First-principles data

4H-SiC(000-1), with one H on each top C atom by HSE06//r2SCAN+rVV10 (remark: a thin slab's edges, which may be those of its other face) -> E_VBM vs. vacuum level -4.45 eV
amorphous InGaZnO4, Zn atom (bonded to 4 O; to 5 O without the defect; 1.90 Å from the defect) at an O vacancy (charge 0; the missing O was bonded to 1 In and 3 Zn; nearest metals Zn at 1.7 Å, Zn at 1.9 Å, In at 2.0 Å, Zn at 2.5 Å and Ga at 3.5 Å) by HSE06 on r2SCAN geometries (remark: such values missed their lab check; a learned potential made the glass; it may ionize in a larger cell) -> ⁶⁷Zn quadrupole coupling constant (C_Q) 30.4 MHz
surface reaction *BH → *B + *H on the Mo(110) surface already carrying 23.2 boron atoms per nm², in-plane cell area 1.12 nm² by r2SCAN+rVV10//rev-vdW-DF2 (remark: not checked against measurements) -> reaction energy for separately adsorbed reactants and products -0.57 eV
Ti-on-In substitutional defect near the amorphous HfO2/amorphous In3GaZn2O8 heterointerface, at a depth of 3.1 Å in amorphous In3GaZn2O8 from interface 1 by r2SCAN (remark: one site in one model; shallow levels aren't counted) -> stable defect charge from VBM to CBM of amorphous In3GaZn2O8 1 e
amorphous mixed oxide of indium, gallium and zinc in the atomic proportions 2:1:2, Zn atom (bonded to 4 O; 3.96 Å from the defect) at an O vacancy holding two H (charge 0; as two H on metals; the missing O was bonded to 1 In, 1 Ga and 2 Zn; nearest metals Zn at 2.0 Å, Zn at 2.0 Å, Ga at 2.5 Å, In at 2.8 Å and Zn at 3.1 Å) by HSE06 on r2SCAN geometries (remark: such values missed their lab check; a learned potential made the glass; includes a lasting rearrangement of the glass) -> ⁶⁷Zn quadrupole coupling constant (C_Q) -22.6 MHz
Mg-doped, O-deficient tetragonal ZrO2 (P42/nmc) with Mg on 3.12% of cation sites and compensating vacancies on 1.56% of O sites, in-plane lattice fixed to the polar phase's (111) plane at 0% biaxial strain, most stable orientation of this phase, one Zr31MgO63 special quasirandom structure by r2SCAN+rVV10 (remark: not checked against measurements) -> ⟨ε∞⟩ 5.03
gaseous Lu(OH)3, name: trihydroxolutetium by binary-encounter-Bethe (BEB) theory on Hartree-Fock orbitals with an ωB97M-V threshold (remark: not checked against measurements; Hartree-Fock's electronic state may differ from DFT's) -> maximum total electron-impact ionization cross section 9.43 Å², incident electron energy at maximum ionization cross section 98 eV
Pt (Fm-3m), bound vacancy–boron pair, B coordination: 5 Pt, incl. E_f(vacancy), B source: B2H6, H2 released by r2SCAN (remark: not checked against measurements; run without spin, though r2SCAN would give the crystal moments) -> dissolution energy neglecting zero-point vibrations 0.17 eV, E_sol (with ZPE) -0.17 eV
Ru(10-10) surface carrying 17.4 adsorbed oxygen atoms per nm², with no termination before adsorption, surface area of 0.92 nm² per cell by r2SCAN+rVV10 (remark: a rebuilt layer, which a real surface needn't reach; r2SCAN+rVV10's magnetism here may be an artefact; this method missed its lab check on level shifts) -> work function 6.09 eV, ΔΦ relative to the unmodified surface 1.23 eV
wurtzite GaN (P63mc), Fe on Ga's site next to S on N's site, charge +1, C3v symmetry, atom: the defect's S, with 3 Ga and 1 Fe as neighbours by r2SCAN -> on-site IFC along the stiffest principal axis (rest of the lattice fixed) 15.9 eV/Å², on-site force constant along the intermediate principal axis (all other atoms fixed) 15.9 eV/Å², on-site force constant along the softest direction (all other atoms fixed) 15.8 eV/Å²
W (Im-3m), S on W's site by RPBE + defect scattering theory (remark: spin-orbit coupling would change it) -> Δρ0/c in the dilute limit 9.67 μΩ cm per at.%
gas-phase reaction Mg(OtBu)2 → Mg(OH)(OtBu) + Me2C=CH2 by transition-state theory on ωB97M(2)//PBE0-D3(BJ) (remark: not checked against measurements) -> base-10 logarithm of the high-pressure limiting rate constant (in s⁻¹) at 200 °C -15.0, base-10 logarithm of the high-pressure limiting rate constant (in s⁻¹) at 300 °C -9.8, base-10 logarithm of the high-pressure limiting rate constant (in s⁻¹) at 400 °C -6.1
hydroxylated α-cristobalite SiO2(101) (single silanols, 4.9 OH/nm²), C atom (in C5H13OSi; bonded to H, O and 2 C) of the adsorbed product of the step O-SiMe2(NMe2)* + iPrOH → O-SiMe2(OiPr)* + HNMe2 (earlier: SiMe2(NMe2)2 binds at O-H and loses NMe2 as HNMe2), surface coverage 0.61 nm⁻² by PBEsol ΔSCF on r2SCAN+rVV10 geometries (remark: not checked against measurements; the product may have lower forms) -> core-level C 1s binding-energy shift (relative to C bonded to H, O and 2 C in gaseous iPrOH) 0.30 eV
Si, Sn_Si–H_i complex, net spin moment: 1 μB for charge 0, 0 μB for charge -1 by DD-r2SCAN (remark: one charge is never the lowest (negative U); such values missed their lab check) -> photoluminescence linewidth at 0 K for recombination of a conduction-band electron with the defect in charge state 0 0.11 eV, emission bandwidth at 0 K for hole capture by a center of charge -1 0.10 eV
the aqueous cleavage of the Sn-O bond of Sn(CH3)(OH)2-OSn(OH)2CH3 (a cluster model of a tin-oxo resist) by oxalic acid, 3 further explicit waters, etchant at 1 mol/L, a path on which the metal first binds the new group by ωB97M-V/C-PCM//B3LYP-D4 (remark: this method missed its lab check; no saddle was found, so a constrained structure stands in for it; includes the metal's uptake of water; the metal may hold too few waters; forms with a further bridge, which can be much lower, were left out) -> relative Gibbs energy of TS1 (Sn-O formation, 25 °C, separated reactants taken as zero) 11.9 kJ mol⁻¹
CsTe2O6 (Fd-3m), r2SCAN structure by LAK + Boltzmann transport with a constant mean free path (remark: the same calculation in r2SCAN missed its lab check; its Fermi surface is small, so slight doping could change this greatly; the mean Hall coefficient's sign depends on the scattering that is assumed) -> ordinary low-field Hall coefficient RH at 295 K (negative for electrons) 50.8 ×10⁻¹⁰ m³/C
a single Pt adatom on bare AlN(10-10) by HSE06//r2SCAN+rVV10 (remark: the same calculation in r2SCAN+rVV10 missed its lab check on barriers) -> Ea for hopping along the fast-diffusion direction 0.732 eV, Ed (hopping, second easiest direction) 1.748 eV
amorphous Ga2O3, Ga atom (bonded to 4 O; 3.67 Å from the defect) at an O vacancy holding one H (charge -1; as H on metal; the missing O was bonded to 4 Ga; nearest metals Ga at 1.2 Å, Ga at 1.5 Å, Ga at 3.2 Å, Ga at 3.4 Å and Ga at 3.4 Å) by LAK on r2SCAN geometries (remark: such values missed their lab check; a learned potential made the glass; metals trap two of the electrons, and in HSE06 such forms are almost never as stable as charge +1) -> ⁷¹Ga quadrupolar coupling constant C_Q 15.0 MHz
Pb5 Sc6 (Ibam), r²SCAN geometry, c < a < b setting by PBEsol + Boltzmann transport with a constant mean free path (remark: not checked against measurements) -> transverse orbital magnetoresistance Δρ/ρ at Bλ = 100 T nm (averaged over three axes) 5.1 %, transverse orbital magnetoresistance Δρ/ρ at Bλ = 1000 T nm (averaged over three axes) 110 %, orbital magnetoresistance with field parallel to current (average of three axes, B times mean free path = 100 T nm) 2.1 %, orbital magnetoresistance with field parallel to current (average of three axes, B times mean free path = 1000 T nm) 27 %
hydroxylated monoclinic HfO2(-111) surface (2.3 terminal OH/nm², 2.3 bridging OH/nm²), surface O atom (bonded to H and Hf, and to Hf of the adsorbate; 0.1 Å above the adsorbate-free surface's top heavy atom) beside the adsorbed product of the step O-H* + HfBr4 → O-HfBr3* + HBr, surface coverage 0.76 nm⁻² by r2SCAN+rVV10 (remark: the product may have lower forms) -> O–H bond length 0.96 Å, O–Hf bond length 2.15 Å, O–Hf bond length to the adsorbate 2.05 Å
M-phase (P21/c) HfO2 (-111) film with 6 layers of metal ions and vacuum on both sides, bare, doped with 1 Zr for Hf per 44 Å² cell, dopants in the second cation layer by PBEsol on r2SCAN+rVV10 geometries (remark: not checked against measurements) -> solution energy (taking up monoclinic ZrO2 and giving off monoclinic HfO2) 0.000 eV per Zr, vacuum-level step change ΔΔE_vac (doped minus undoped, dopant side minus opposite side) -0.03 eV
amorphous mixed oxide of indium, gallium and zinc in the atomic proportions 2:1:3, 17 non-hydroxyl O atoms (those within 4 Å of the defect) at an O vacancy holding two H (charge +2; as one H on metal and a hydroxyl; the missing O was bonded to 1 In and 2 Zn; nearest metals Zn at 1.9 Å, In at 2.2 Å, Zn at 2.4 Å, In at 3.1 Å and Zn at 3.6 Å) by r2SCAN (remark: not checked against measurements; a learned potential made the glass; without the cell's charged background, about 0.2 eV higher per unit of positive charge) -> initial-state contribution to the mean oxygen 1s binding-energy shift from the same atoms in the absence of the defect 0.29 eV
monoclinic ZrO2 (P2_1/c), Si_Zr–H_i complex, charge -1, atom: O with 3 Zr at 2.08 to 2.13 Å, 2.1 Å from the defect by r2SCAN ΔSCF (remark: such values missed their lab check) -> O 1s binding energy shift with respect to the corresponding site in the pristine bulk -0.83 eV, ΔEB(O 1s) relative to the perfect-crystal O site average -0.60 eV, O 1s BE shift due to initial-state effects, relative to the same lattice site in the pristine bulk -0.77 eV, final-state relaxation contribution to the O 1s BE shift from the perfect-lattice value at the same site -0.06 eV
aqueous conversion of [Cd(HO2)2(H2O)4] (octahedral, singlet, ligand bound by 2 O, protonated at O ×2) to [Cd(HO2)(H2O2)(OH)(H2O)2] (square pyramidal, singlet, ligand bound by 1 O and 1 OH, protonated at O ×2 and coordinated O), balanced by liquid water; ligand, in any protonation state: peroxide by ωB97M-V/SMD//B3LYP-D4 with no outer waters (remark: not checked against measurements) -> change in standard Gibbs free energy at 25 °C -3.8 kJ mol⁻¹